DFT results

Formula	Symmetry	Functional	Magnetic moment [μB/atom]
Co3Fe	Immm	r²SCAN	2.15